DFT results

NbAl3 (Pm-3m) was studied in r2SCAN, where its V/N equals 15.7 A^3/atom.